{"formula": "TlBa3I2", "sg": "Immm", "xc": "r2SCAN+rVV10", "absorptive part ε_2 of the interband dielectric function averaged from 800 to 2500 nm": 9.6}
{"formula": "La2PTe", "sg": "R-3m", "xc": "r2SCAN+rVV10", "bulk modulus K [GPa]": 69}
{"formula": "CaFe2(PO4)2", "sg": "C2/c", "xc": "r2SCAN+U", "volume magnetization μ_0M [T]": 0.29}
{"formula": "CsGdCdSe3", "sg": "Cmcm", "xc": "r2SCAN+rVV10 shifted to the HSE06 gap", "static refractive index n(0)": 2.31, "ε_inf": 5.34, "refractive index at 589 nm": 2.45, "static electronic birefringence": 0.120, "optical birefringence at 589 nm": 0.157, "V-number": 12}
{"formula": "Ba4PtTi2O10", "sg": "Cmce", "xc": "DFT (r2SCAN)", "electron density-of-states effective mass [m_e]": 4.2, "effective density of states for electrons at T = 300 K [cm^-3]": 2.2e+20, "energy distance from the lowest conduction band to the next [eV]": 0.00, "hole mass [m_e]": 4.5, "hole density-of-states effective mass [m_e]": 4.9, "valence-band effective DOS at 300 K [cm^-3]": 2.7e+20}
{"formula": "Zr3C2", "sg": "P-3m1", "xc": "DFT (r2SCAN)", "bare Drude plasma energy [eV]": 3.01, "minimum Drude plasma frequency over polarization directions [eV]": 2.19, "lowest volume plasmon energy E_p [eV]": 16.27, "total solar absorptance of an opaque surface [%]": 50, "luminous transmittance of a 10 nm thick film [%]": 36, "spectral width of the hyperbolic regime [eV]": 0.00}
{"formula": "Rb2TbNpO6", "sg": "Fm-3m", "xc": "DFT (r2SCAN)", "E(VB) − E(VB−1) [eV]": 0.00}
{"formula": "Ca4Ni2RhC5", "sg": "C2/m", "xc": "DFT (r2SCAN)", "bulk modulus K [GPa]": 87}
{"formula": "C11H8O3", "sg": "C2/c", "xc": "r2SCAN+rVV10", "E(VB) − E(VB−1) [eV]": 0.00}
{"formula": "niobium oxide dibromide (NbOBr2)", "sg": "C2", "xc": "r2SCAN+rVV10", "11 component of the elastic stiffness tensor in Voigt notation [GPa]": 28.5, "12 component of the elastic stiffness tensor in Voigt notation [GPa]": 8.6, "13 component of the elastic stiffness tensor in Voigt notation [GPa]": 18.1, "22 component of the elastic stiffness tensor in Voigt notation [GPa]": 165, "23 component of the elastic stiffness tensor in Voigt notation [GPa]": 11.3, "33 component of the elastic stiffness tensor in Voigt notation [GPa]": 104}
{"formula": "SrCo2P4", "sg": "I4/mmm", "xc": "DFT (r2SCAN)", "magnetic moment on the cobalt atom [Bohr magnetons]": 0.39}
{"formula": "Mn5As4", "sg": "Cmc21", "xc": "DFT (r2SCAN)", "volume magnetization μ_0M [T]": 0.28, "Fermi-level spin polarization [%]": 7}